Computed values

Crystal	Symmetry	Case	Method	Result
Be2GeSiAs4	I-4	-	r²SCAN	κ_L along the highest-κ direction at 300 K (r2SCAN, BTE) 59.26 W/(m·K); r2SCAN isotope effect P = (κ_pure − κ_nat)/κ_nat on the lattice thermal conductivity at 300 K 5.4 %
LiGaTeS	I2_12_12_1, no. 24	-	r²SCAN+rVV10	κ_L along the highest-κ direction at 300 K (r2SCAN, BTE) 5.71 W/(m·K)
Ba2ZnAs2	Ibam, no. 72	-	r²SCAN	κ_L along the highest-κ direction at 300 K (r2SCAN, BTE) 1.76 W/(m·K)
Lu3GaO6	R-3, no. 148	-	r²SCAN	κ_L along the highest-κ direction at 300 K (r2SCAN, BTE) 11.49 W/(m·K)
ordered CdTe0.5Se0.25S0.25	I-4, no. 82	temperature: 300	r²SCAN+rVV10	κ_L along the highest-κ direction at 300 K (r2SCAN, BTE) 3.70 W/(m·K); κ_L (avg., isotopically pure, 300 K, r2SCAN-BTE) 3.71 W/(m·K); fractional four-phonon contribution to the inverse lifetime of heat-carrying phonons at 300 K from Boltzmann transport theory at the r2SCAN level 27.5 %; cutoff MFP giving half of the total lattice thermal conductivity at 300 K by the BTE with the r2SCAN meta-GGA 166.9 nm; κ_ph,a (300 K, r2SCAN BTE) 3.68 W/(m·K); component of the lattice thermal conductivity tensor along b at 300 K (DFT-r2SCAN, BTE) 3.68 W/(m·K)
double perovskite Ba2ScTaO6	-	-	r²SCAN	κ_L along the highest-κ direction at 300 K (r2SCAN, BTE) 7.53 W/(m·K)
CdZn2Te3	Cc	-	r²SCAN	κ_L along the highest-κ direction at 300 K (r2SCAN, BTE) 6.32 W/(m·K); r2SCAN lattice thermal conductivity for 50 nm grains normalized to the bulk value at 300 K 34.1 %
scheelite-type SrMoO4	I41/a	-	r²SCAN	κ_L along the highest-κ direction at 300 K (r2SCAN, BTE) 3.88 W/(m·K)
ordered GaSb0.125As0.875	F-43m, no. 216	-	r²SCAN	κ_L along the highest-κ direction at 300 K (r2SCAN, BTE) 28.13 W/(m·K)
Tl2HfTe3	P2_1/m, no. 11	-	r²SCAN+rVV10	κ_L along the highest-κ direction at 300 K (r2SCAN, BTE) 0.84 W/(m·K)
CdIn2S4	Fd-3m	-	r²SCAN+rVV10	κ_L along the highest-κ direction at 300 K (r2SCAN, BTE) 6.16 W/(m·K)
BaSe3	P-42_1m, no. 113	-	r²SCAN	κ_L along the highest-κ direction at 300 K (r2SCAN, BTE) 1.06 W/(m·K)